splitting of a free MoF2Cl4 molecule into neutral MoF2Cl3 and Cl fragments
functional: ωB97M-V//ωB97X-D3(BJ)
remark: not checked against measurements; far from the other functionals
bond dissociation energy (BDE) at 0 K: 1.15 eV

monoclinic HfO2 (space group P21/c), Te on O's site, on the O site with 3 Hf neighbours at a mean 2.08 Å, net spin 1 μB at charge +3 and 0 μB at charge +2, in a metastable form at charge +3
functional: HISS
remark: it has rearranged away from the named sites; one charge is never the lowest (negative U); such values missed their lab check
reorganisation energy λ for q = +3, starting at the q = +2 equilibrium geometry: 1.04 eV
HR factor, q = +3, starting at the q = +2 geometry: 26
energy of the effective phonon mode at charge +3, 1D configuration coordinate for the +3/+2 transition: 33 meV
reorganisation energy λ for q = +2, starting at the q = +3 equilibrium geometry: 1.10 eV
HR factor, q = +2, starting at the q = +3 geometry: 28
energy of the effective phonon mode at charge +2, 1D configuration coordinate for the +3/+2 transition: 33 meV

perovskite SrTiO3:Hf (1 Hf_Ti per 4 f.u.), (111) film at +2% biaxial strain, space group P1
functional: r²SCAN+rVV10
remark: not checked against measurements; for one orientation of the dopants
O weight at the valence band maximum (VBM): 0.97
fractional contribution of titanium to the conduction band edge: 0.89
fractional contribution of oxygen to the conduction band edge: 0.09

substitutional defect Fe_S in an unsupported 2H-MoS2 sheet one monolayer thick
functional: HSE06 hybrid DFT
lowest-energy charge state for a mid-gap Fermi level: 0.00 e
q_max (stable charge states): 1 e
lower limit of the stable charge-state range: -1 e

copper (space group Fm-3m), (5 5 -1) face, unreconstructed, vicinal to (110)
functional: LDA on rescaled PBEsol geometries
remark: not checked against measurements
workfunction: 4.78 eV

the reaction CH2CHCHCH2* → CH2CHCHCH* + H* on Mo(110)
functional: rev-vdW-DF2
d_TS(C-H), breaking bond: 1.59 Å
ν_imag of the transition state (magnitude, slab frozen): 1016 1/cm
Bader charge on the adsorbate in the transition state (net): -1.24 e
ΔE_ZPE‡ for the forward reaction: -0.09 eV

gas-phase reaction Zr(CH3O)(MeCp)2(CH3) → Zr(CH3O)(MeCp)(CH3) + MeCp
functional: PBE0-D3(BJ)
remark: not checked against measurements
ΔH_r(T = 298 K): 371.9 kJ/mol
reaction entropy at 298 K and 1 bar: 240 J/(mol K)

CsCl-type CaTl (space group Pm-3m), r2SCAN structure
functional: HSE06 + Boltzmann transport with a constant mean free path
remark: the same calculation in r2SCAN missed its lab check
apparent carrier conc. n_Hall at 295 K (from magnitude of avg. R_H): 89.5 ×10²² cm⁻³
ratio of Hall mobility to mean free path (in nm) at 295 K: 0.0614 cm²/Vs

a-GaZnO (Ga:Zn = 1:5), Zn atom (with a share of the trapped electrons; neighbours O at 1.88, 1.99 and 2.09 Å; nearest metal Zn at 2.49 Å; 1.83 Å from the defect) at an O vacancy (charge 0; the missing O was bonded to 1 Ga and 3 Zn; nearest metals Zn at 1.3 Å, Zn at 1.6 Å, Zn at 1.8 Å, Ga at 2.3 Å and Zn at 3.3 Å)
functional: HSE06 ΔSCF on r²SCAN geometries
remark: not checked against measurements; a learned potential made the glass
zinc 2p core-level binding energy minus its mean value in the film without defects: -0.32 eV

brookite TiO2 with 4 La for Ti and 2 O vacancies in 8 formula units, lowest arrangement found, stress-free
functional: HSE06 on r²SCAN+rVV10 geometries
remark: the same calculation in r2SCAN+rVV10 missed its lab check; the rutile cell is probably only metastable; the rutile cell is partly reconstructed; the brookite cell is probably only metastable; the brookite cell is partly reconstructed; these methods wrongly put other TiO2 phases below rutile; the brookite cell's phonons weren't tested
energy with the rutile phase taken as zero: -144.8 meV per formula unit

NH2NH on EtCp-precovered Ru(0001) (1.3 EtCp/nm²), 1.59 nm² cell
functional: rev-vdW-DF2
remark: this method missed its lab check on clean surfaces; the clean surface's cell may differ in width
E_ads − E_ads(clean surface), positive if weaker: 0.23 eV

a-InGaZnO4 at a low density of 5.53 g/cm³, In atom (with a share of the trapped electrons; neighbours O at 2.10, 2.15, 2.18, 2.47 and 2.50 Å; nearest metal Zn at 2.94 Å; 4.96 Å from the defect) at interstitial H (charge -1; as a hydroxyl; nearest metals Zn at 2.5 Å, Ga at 2.6 Å, In at 2.7 Å, Zn at 2.8 Å and Ga at 3.0 Å)
functional: r2SCAN meta-GGA
remark: not checked against measurements; a learned potential made the glass; the structure isn't a minimum in HSE06; metals trap two of the electrons, and in HSE06 such forms are almost never as stable as charge +1; includes a lasting rearrangement of the glass; without the cell's charged background, about 0.2 eV higher per unit of positive charge; with the core hole its sign may differ
In 1s XPS binding energy shift (initial-state approximation) referenced to the mean of all In sites in the defect-free film: 0.39 eV
initial-state In 1s core-level binding energy shift relative to the same atom in the defect-free structure: 0.35 eV

dissociative (e,2e) reaction of gas-phase F3NO leading to neutral NF3 and the O⁺ ion
functional: ωB97M-V//ωB97X-D3(BJ)
remark: not checked against measurements; unsure, as CCSD(T) disagrees
thermodynamic threshold (T = 0 K): 16.68 eV

(2×1)-reconstructed Ge(100) carrying one Cl on every dimer atom, etch step (*Ge)GeCl3 → *GeCl + GeCl2(g) (GeCl2 leaving; once the site has reacted with 2 HCl), 1.28 nm² cell
functional: HSE06-D3(BJ)//r²SCAN+rVV10 with a ωB97M-V cluster correction
remark: r2SCAN+rVV10 missed its lab check on desorption; includes the strain of a crowded layer
reaction energy to the separated products: 0.56 eV
desorption energy of the volatile product: 0.53 eV

Pbcn-HfO2 containing 6.25 at.% Y (cation basis) and 3.12 at.% F (anion basis), stress-free, one quasi-random Hf30Y2O62F2 cell
functional: r²SCAN+rVV10
Y effective coordination number: 5.9
mean Y bond length: 2.221 Å
Hf effective coordination number: 5.8
mean Hf bond length: 2.081 Å
O effective coordination number: 2.9
mean O bond length: 2.084 Å

In-Ga-Zn oxide (amorphous, 3:1:1 metal atomic ratio), In atom (bonded to 6 O at 2.05 to 2.62 Å), defect-free, quenched sample 1
functional: r2SCAN meta-GGA
remark: such values missed their lab check, which had only other elements; a learned potential made the glass
¹¹⁵In C_Q: 216 MHz
asymmetry η_Q of the quadrupole coupling tensor: 0.59

SrPd4B (space group Pnma), r2SCAN structure, axes b < a < c
functional: PBEsol + Boltzmann transport with a constant relaxation time
remark: the same calculation in r2SCAN missed its lab check on Hall coefficients for a constant mean free path; the mean Hall coefficient's sign depends on the scattering that is assumed; so anisotropic that a polycrystal's value can lie far from the mean
low-field ordinary Hall constant at 295 K for a field applied along the a direction (positive if hole-like): 5.08 ×10⁻¹⁰ m³/C
ordinary Hall effect (OHE) coefficient in a weak b-axis magnetic field at 295 K (negative for electrons): -3.85 ×10⁻¹⁰ m³/C
ordinary weak-field Hall coefficient at 295 K with the field along the c axis (negative for electron-like carriers): -9.79 ×10⁻¹⁰ m³/C
directionally averaged low-field Hall coefficient R_0 at T = 295 K: -2.85 ×10⁻¹⁰ m³/C

Al-terminated θ-CuAl2(100) with one adsorbed F atom per cell, cut with its top layer 1.09 Å above the next (Al) layer, 115 Å² surface cell
functional: r²SCAN + Boltzmann transport
remark: this method missed its lab check on pure metals; the bare face reconstructs in this cell
1 − p, with p the Fuchs specularity parameter (0 for specular reflection): 0.474
surface-scattering contribution to the resistivity–thickness product per surface, thick-film limit, averaged over current directions: 6.91 μΩ cm nm
one surface's contribution to (ρ − ρ_0)d in a thick film with current along [001]: 5.72 μΩ cm nm
one surface's contribution to (ρ − ρ_0)d in a thick film with current along [010]: 8.09 μΩ cm nm
diffuse scattering cross section per defect: 0.6 Å²
Δ(ρd) at 1 defect/nm², relative to the clean surface: 0.09 μΩ cm nm

(110)/(110) interface of body-centered cubic tungsten and Os2Al3-type Ru2Al3, listed from the bottom up, matched at 13:3 surface cells, strained by up to 2%, each crystal's close-packed rows turned from the last one's by 1°
functional: r2SCAN meta-GGA
remark: this method missed its lab check; an idealized interface
W_ad (Ru2Al3 on W): 4.46 J/m2

β-ZrF4(100) carrying one extra ZrF4 formula unit, reaction Zr* + F* + Si(CH3)3(OCH3)(g) → Zr(OCH3)* + SiF(CH3)3(g) at the added Zr atom (originally bonded to 6 F), 1.54 nm² cell
functional: r²SCAN+rVV10
remark: not checked against measurements; a state may be metastable
reaction energy of the ligand uptake step: -0.51 eV

the gas-phase reaction AlMe2(OEt) → AlHMe2 + MeCHO
functional: ωB97M(2)//PBE0-D3(BJ)
remark: not checked against measurements
298 K reaction enthalpy: 200.1 kJ/mol

[In(NO3)(H2O)5]²⁺ + NO3⁻ = [In(NO3)2(H2O)4]⁺ + H2O (aqueous), ligand, in any protonation state: nitrate
functional: ωB97M-V/SMD//B3LYP-D4 with 12 explicit outer waters plus a DLPNO-CCSD(T) correction found without them
remark: the same calculation in ωB97M-V/SMD missed its lab check; the method's mean absolute error on like measurements is 2.3 log units
common logarithm of the equilibrium binding constant at 25 °C: 2.6

amorphous In2O3, O atom (bonded to 4 In; 3.69 Å from the defect) at interstitial H (charge -1; as a hydroxyl; nearest metals In at 2.9 Å, In at 2.9 Å, In at 2.9 Å, In at 3.0 Å and In at 3.0 Å)
functional: r2SCAN meta-GGA
remark: such values missed their lab check; a learned potential made the glass; it may ionize in a larger cell; metals trap two of the electrons, and in HSE06 such forms are almost never as stable as charge +1; includes a lasting rearrangement of the glass
nuclear quadrupole coupling constant C_Q of ¹⁷O: -2.83 MHz
asymmetry η_Q of the quadrupole coupling tensor: 0.52

clean Si(100)-p(2×2) with buckled dimers, O atom (bonded to C, and to Si of the surface; O-C 1.31 Å, O-surface Si 1.83 Å) of intact adsorbed Mo(CO)6, coverage 0.85 per nm²
functional: r²SCAN on r²SCAN+rVV10 geometries
remark: at best metastable, as a reacted form is lower
ground-state QTAIM charge of O: -1.31 e

gas-phase reaction Si(OtBu)4 + H2O → Si(OH)(OtBu)3 + tBuOH
functional: r²SCAN-D4//PBE0-D3(BJ)
remark: not checked against measurements
298 K reaction enthalpy: 6.3 kJ/mol

rhodium monosilicide (space group Pnma)
functional: PBEsol on rescaled r²SCAN geometries
E_form: -0.89 eV per atom
expt.: RhSi (P213): formation enthalpy = -122.17 kJ/mol, or -0.63312 eV/atom

layer of O adatoms on the N-terminated ε-TaN(10-11) surface, 1.12 nm² cell
functional: r²SCAN+rVV10//rev-vdW-DF2
remark: not checked against measurements; the surface itself rearranges; may be far too high, as forms that rebuild the surface were set aside
mean formation energy per adsorbate at 17.9 per nm², against O2(g): -2.79 eV

EtCOOH adsorbed on bare α-MoO3(010), coverage 0.77 per nm², intact
functional: HSE06-D3//r²SCAN+rVV10
ΔE_ads (negative means binding): -0.47 eV

Pd adatom on free-standing single-layer 1T-PtSe2 with a V_Pt monovacancy, where it lands from below
functional: r²SCAN+rVV10
remark: this method missed its lab check
out-of-plane position relative to the sheet center plane: -1.47 Å

metallic silver (space group Fm-3m), silver vacancy at the edge dislocation with b = 1/2⟨110⟩, Burgers vector 1/2⟨110⟩, line along ⟨112⟩, glide plane (111), one defect per 9.9 Å of line
functional: RPBE on PBEsol geometries
remark: the same calculation in r2SCAN missed its lab check
defect–dislocation binding energy, positive for attraction: 0.17 eV

O-vacancy defect near the interface of an amorphous SiO2 film on amorphous InGaZnO4, 5.9 Å into the amorphous SiO2 from interface 2, total charge 0, reaction: Si-Si + HF → Si-F + H-Si
functional: r²SCAN + harmonic transition-state theory
remark: one path at one site in one model; may include a change elsewhere in the stack; the reactants have a lower arrangement; only H's modes are counted; no tunnelling; not checked against measurements
factor by which the forward reaction is faster with hydrogen than with deuterium at 125 °C: 3.7
factor by which the forward reaction is faster with hydrogen than with deuterium at 400 °C: 2.4

free-standing (001) nanosheet of β-Ga2O3 (C2/m) containing 6 layers of cations, indexed on a 12.2 × 3.0 × 5.8 Å cell, at -2% biaxial strain, bare
functional: r²SCAN on r²SCAN+rVV10 geometries
remark: not checked against measurements
E_surf (mean of both faces, relative to the equally strained crystal): 1.75 J/m2
energy relative to the bulk β (C2/m) phase without strain: 354.3 meV per cation
energy of the equally strained crystal that it was cut from relative to the bulk β (C2/m) phase without strain: 28.1 meV per cation
abs(E_vac(top face) − E_vac(bottom face)): 0.00 eV